DFT results

Al self-diffusion along the Σ19 (331)[1-10] symmetric tilt grain boundary in fcc Al
functional: r²SCAN
remark: this method missed its lab check; may depend on the cell's width
migration barrier of the Al self-interstitial (along [11-6]): 0.68 eV